Formula, Space group, System, Functional, Remark, Result
titanium molybdenum silicide (Ti5MoSi2), "P-4m2, #115", -, PET-OMat-S (machine-learned potential), -, modulus of rigidity (Hill average) 61.66 GPa; isotropic Young's modulus in the Voigt–Reuss–Hill (VRH) scheme 161.5 GPa; elastic tensor component C11 223.5 GPa; elastic tensor component C12 109.2 GPa; elastic tensor component C13 85.13 GPa; elastic tensor component C33 264.9 GPa
TaRh, Pmma, -, SevenNet-l3i5 (machine-learned potential), -, modulus of rigidity (Hill average) 37.41 GPa; isotropic Young's modulus in the Voigt–Reuss–Hill (VRH) scheme 106.6 GPa; maximum phonon frequency at Γ (simulation cell) 190.6 cm^-1; Poisson's ratio from the Hill-averaged bulk and shear moduli 0.425; aggregate compressional wave velocity VP 4.426 km/s; aggregate shear-wave velocity VS 1.598 km/s
CdZn7S6Se2, "P3m1, #156", -, MACE-MPA-0 (machine-learned potential), -, modulus of rigidity (Hill average) 27.03 GPa; isotropic Young's modulus in the Voigt–Reuss–Hill (VRH) scheme 70.95 GPa; elastic tensor component C11 100.2 GPa; elastic tensor component C12 49.02 GPa; elastic tensor component C13 36.59 GPa; elastic tensor component C33 122.8 GPa
Ag2GaSbSe4, Cmme, -, PET-MAD-S 1.6 (machine-learned potential), -, modulus of rigidity (Hill average) 20.95 GPa; isotropic Young's modulus in the Voigt–Reuss–Hill (VRH) scheme 56.57 GPa; Poisson's ratio from the Hill-averaged bulk and shear moduli 0.350; aggregate compressional wave velocity VP 3.676 km/s; aggregate shear-wave velocity VS 1.764 km/s; elastic Debye temperature θD 209.8 K
CaTa2O6, P4/mmm, -, PBEsol, -, modulus of rigidity (Hill average) 96.02 GPa; isotropic Young's modulus in the Voigt–Reuss–Hill (VRH) scheme 250.3 GPa; elastic tensor component C11 449.7 GPa; elastic tensor component C12 58.07 GPa; elastic tensor component C13 106.9 GPa
intermetallic Mn5Fe, "Cmmm, #65", -, MEAM (force field), -, modulus of rigidity (Hill average) 41.51 GPa; isotropic Young's modulus in the Voigt–Reuss–Hill (VRH) scheme 113.4 GPa; Poisson's ratio from the Hill-averaged bulk and shear moduli 0.366; aggregate compressional wave velocity VP 5.153 km/s; aggregate shear-wave velocity VS 2.369 km/s; elastic Debye temperature θD 343.6 K
sodium indium iodide (NaIn2I3), "Immm, #71", -, SevenNet-0 (machine-learned potential), -, modulus of rigidity (Hill average) 5.31 GPa; isotropic Young's modulus in the Voigt–Reuss–Hill (VRH) scheme 14.04 GPa; Poisson's ratio from the Hill-averaged bulk and shear moduli 0.322; aggregate compressional wave velocity VP 2.167 km/s; aggregate shear-wave velocity VS 1.111 km/s; elastic Debye temperature θD 107.7 K
intermetallic Mg3WPd12, "P4/mmm, #123", -, SevenNet-l3i5 (machine-learned potential), -, modulus of rigidity (Hill average) 48.75 GPa; isotropic Young's modulus in the Voigt–Reuss–Hill (VRH) scheme 131.4 GPa; elastic tensor component C11 187.7 GPa; elastic tensor component C12 124.4 GPa; elastic tensor component C13 123.4 GPa; elastic tensor component C33 177.6 GPa
Hf4PbC2Se, "P-6m2, #187", -, PET-OMat-S (machine-learned potential), -, modulus of rigidity (Hill average) 84.33 GPa; isotropic Young's modulus in the Voigt–Reuss–Hill (VRH) scheme 209.9 GPa; elastic tensor component C11 246.3 GPa; elastic tensor component C12 76.87 GPa; elastic tensor component C13 85.71 GPa; elastic tensor component C33 243.1 GPa
BeNa2GeO4, "I-4, #82", at the lattice parameters of BeAg2GeO4, r²SCAN, -, modulus of rigidity (Hill average) 45.72 GPa; isotropic Young's modulus in the Voigt–Reuss–Hill (VRH) scheme 114.8 GPa; elastic tensor component C11 155.9 GPa; elastic tensor component C12 39.45 GPa; elastic tensor component C13 60.68 GPa
Sr2Ag2CoO2Se2, "I4/mmm, #139", -, MACE-MPA-0 (machine-learned potential), -, modulus of rigidity (Hill average) 27.32 GPa; isotropic Young's modulus in the Voigt–Reuss–Hill (VRH) scheme 69.55 GPa; elastic tensor component C11 95.38 GPa; elastic tensor component C12 54.93 GPa; elastic tensor component C13 30.70 GPa; elastic tensor component C33 59.87 GPa
intermetallic MnFeCo16, "C2/m, #12", -, MACE-MPA-0 (machine-learned potential), -, modulus of rigidity (Hill average) 87.88 GPa; isotropic Young's modulus in the Voigt–Reuss–Hill (VRH) scheme 224.7 GPa; Poisson's ratio from the Hill-averaged bulk and shear moduli 0.278; aggregate compressional wave velocity VP 5.710 km/s; aggregate shear-wave velocity VS 3.164 km/s; elastic Debye temperature θD 470.8 K
intermetallic CoCu2Al2, "I4/mmm, #139", -, EAM (force field), -, modulus of rigidity (Hill average) 33.18 GPa; isotropic Young's modulus in the Voigt–Reuss–Hill (VRH) scheme 89.08 GPa; elastic tensor component C11 135.3 GPa; elastic tensor component C12 56.73 GPa; elastic tensor component C13 87.52 GPa; elastic tensor component C33 115.2 GPa
intermetallic Sc2NiGa, "P4/mmm, #123", -, r²SCAN, "doubtful: differences from other cells or methods may come from unequal k-meshes, smearings or other settings", modulus of rigidity (Hill average) 45.92 GPa; isotropic Young's modulus in the Voigt–Reuss–Hill (VRH) scheme 119.4 GPa; elastic tensor component C11 148.2 GPa; elastic tensor component C12 71.46 GPa; elastic tensor component C13 82.32 GPa; elastic tensor component C33 125.7 GPa
intermetallic CaIrPd, "Imma, #74", -, PET-OMat-S (machine-learned potential), -, modulus of rigidity (Hill average) 57.15 GPa; isotropic Young's modulus in the Voigt–Reuss–Hill (VRH) scheme 149.0 GPa; Poisson's ratio from the Hill-averaged bulk and shear moduli 0.303; aggregate compressional wave velocity VP 4.481 km/s; aggregate shear-wave velocity VS 2.381 km/s; elastic Debye temperature θD 299.0 K
HfZr2Ni4As4, Pm, -, SevenNet-l3i5 (machine-learned potential), -, modulus of rigidity (Hill average) 42.97 GPa; isotropic Young's modulus in the Voigt–Reuss–Hill (VRH) scheme 116.0 GPa; Poisson's ratio from the Hill-averaged bulk and shear moduli 0.350; aggregate compressional wave velocity VP 4.747 km/s; aggregate shear-wave velocity VS 2.280 km/s; elastic Debye temperature θD 300.7 K
CaPd2GeSi, "P4/nmm, #129", -, MACE-MPA-0 (machine-learned potential), -, modulus of rigidity (Hill average) 24.40 GPa; isotropic Young's modulus in the Voigt–Reuss–Hill (VRH) scheme 67.25 GPa; elastic tensor component C11 128.0 GPa; elastic tensor component C12 52.34 GPa; elastic tensor component C13 87.84 GPa; elastic tensor component C33 129.5 GPa
MgY2GaO, P4/mmm, -, MACE-MPA-0 (machine-learned potential), -, modulus of rigidity (Hill average) 51.56 GPa; isotropic Young's modulus in the Voigt–Reuss–Hill (VRH) scheme 128.1 GPa; elastic tensor component C11 157.8 GPa; elastic tensor component C12 44.40 GPa; elastic tensor component C13 53.16 GPa; elastic tensor component C33 130.5 GPa
TaRuCoNi, Pmmm, -, MACE-MPA-0 (machine-learned potential), -, modulus of rigidity (Hill average) 118.6 GPa; isotropic Young's modulus in the Voigt–Reuss–Hill (VRH) scheme 306.7 GPa; Poisson's ratio from the Hill-averaged bulk and shear moduli 0.293; aggregate compressional wave velocity VP 5.681 km/s; aggregate shear-wave velocity VS 3.073 km/s; elastic Debye temperature θD 431.9 K
ScAl6BAs8, "P3m1, #156", -, SevenNet-l3i5 (machine-learned potential), -, modulus of rigidity (Hill average) 23.12 GPa; isotropic Young's modulus in the Voigt–Reuss–Hill (VRH) scheme 62.15 GPa; elastic tensor component C11 95.93 GPa; elastic tensor component C12 52.57 GPa; elastic tensor component C13 42.72 GPa; elastic tensor component C33 134.5 GPa
intermetallic CoNiMn2, "P-6m2, #187", at the lattice parameters of CoNiPt2, MACE-MPA-0 (machine-learned potential), -, modulus of rigidity (Hill average) 34.26 GPa; isotropic Young's modulus in the Voigt–Reuss–Hill (VRH) scheme 83.37 GPa; elastic tensor component C11 80.79 GPa; elastic tensor component C12 16.58 GPa; elastic tensor component C13 28.11 GPa; elastic tensor component C33 162.1 GPa
strontium silver silicide (SrAg6Si2), "P4/mmm, #123", -, r²SCAN, doubtful, modulus of rigidity (Hill average) 36.24 GPa; elastic tensor component C33 127.6 GPa; Poisson's ratio from the Hill-averaged bulk and shear moduli 0.317; aggregate compressional wave velocity VP 4.191 km/s; aggregate shear-wave velocity VS 2.170 km/s; elastic Debye temperature θD 271.2 K
intermetallic Ir5Pt, "P4/mmm, #123", -, MACE-MPA-0 (machine-learned potential), -, modulus of rigidity (Hill average) 180.2 GPa; isotropic Young's modulus in the Voigt–Reuss–Hill (VRH) scheme 468.4 GPa; elastic tensor component C11 670.1 GPa; elastic tensor component C12 238.2 GPa; elastic tensor component C13 281.1 GPa; elastic tensor component C33 570.9 GPa
InRhCo2C, P4/mmm, -, SevenNet-0 (machine-learned potential), -, modulus of rigidity (Hill average) 53.33 GPa; isotropic Young's modulus in the Voigt–Reuss–Hill (VRH) scheme 147.9 GPa; elastic tensor component C11 312.1 GPa; elastic tensor component C12 154.0 GPa; elastic tensor component C13 165.9 GPa; elastic tensor component C33 381.0 GPa